DFT results

CrLiTe2 [P-3m1, no. 164] / r2SCAN / D_calc: 5.54 g/cm^3 / ΔE vs. competing phases: -17 meV atom⁻¹ / E_coh per atom: 3.15 eV per atom
W2Fe2Sr2O11 [R32, no. 155] / r²SCAN+U / magnetic moment per atom: 0.0 μB per atom
MoLaO3 [Pnma, no. 62] / r2SCAN / average volume per atom: 13 Å³/atom
NbMn2Li3O6 [C2/m, no. 12] / r²SCAN+U / formation energy: -2.4 eV per atom
SrMnO2 [P3121] / r²SCAN+U / D_calc: 4.54 g/cm^3 / ΔE vs. competing phases: 60 meV atom⁻¹
BeScSi [P-6m2, no. 187] / r2SCAN / D_calc: 3.01 g/cm^3 / ΔE vs. competing phases: -22 meV atom⁻¹ / E_coh per atom: 4.79 eV per atom / DOS(EF): 0.37 per eV per atom
Mo2NiO7 [R-3, no. 148], transition: Curie / r²SCAN+U fit to orders / Curie-Weiss temperature from energy mapping: 12 K
CuNiF6 [P21/c] / r²SCAN+U / magnetic moment per atom: 0.1 μB per atom